Calculated properties

compound	symmetry	case	functional	result
Ag3GaAl2	Pmmn	(010) surface, 13.1 Å film	DFT (r2SCAN)	workfunction 4.1 eV
FeAl6	Cmcm, No. 63	-	DFT (PBEsol)	D(E) averaged from about 0.4 eV below to about 0.4 eV above E_F 0.339 states/eV per atom
(100)-oriented MgTiNi surface	P4/nmm, No. 129	6.0 Å film	DFT (r2SCAN)	surface energy γ 1.7 J/m2
LiLa2AuO2Te2	P-4m2, No. 115	N at the O position (N_O) (site 2 of 2), 1 in 8	DFT (PBEsol)	calculated largest energy gap near the Fermi level 1.252 eV; calculated electronic gap between occupied and empty levels 0.000 eV
(110)-oriented Sc2NiGa surface	P4/mmm, No. 123	4.5 Å film	DFT (PBEsol)	D(E) averaged from about 0.2 eV below to about 0.2 eV above E_F 1.363 states/eV per atom
germanium monoxide (GeO)	-	S at the O position (S_O) in a sheet, 1 in 16	r²SCAN+rVV10	VBM depth below vacuum 5.9 eV
Co2Ni2GeSi3	Fmm2	(110) surface, 6.6 Å film	PET-OMat-S (machine-learned potential)	surface energy γ 1.1 J/m2
(100)-oriented HfTi2N2 surface	Immm, No. 71	6.2 Å film	r²SCAN+D3(BJ)-ATM+SOC	workfunction 3.2 eV